DFT results

HfZr2CN2 [C2], +3.6% uniaxial strain along [010], other dimensions held / DFT-PBE / mean distance to the nearest neighbour: 2.294 Å / shortest distance from N to its first shell of neighbours: 2.276 Å / longest distance from N to its first shell of neighbours: 2.419 Å
Ga4N3As [Pmm2], +1.5% shear strain between [010] and [100] / DFT-PBE / mean distance to the nearest neighbour: 2.052 Å / shortest distance from N to its first shell of neighbours: 1.977 Å / longest distance from N to its first shell of neighbours: 2.055 Å
BaSrPdO3 [Imm2], in the BaSrCuO3 lattice / DFT-PBEsol / mean distance to the nearest neighbour: 2.174 Å / mean distance from the Pd site to its 4 nearest neighbours: 2.025 Å
TaNbC2 [Cm], +1% uniaxial strain along [001], other dimensions held / DFT-PBEsol / mean distance to the nearest neighbour: 2.220 Å / shortest distance from C to its first shell of neighbours: 2.212 Å / longest distance from C to its first shell of neighbours: 2.253 Å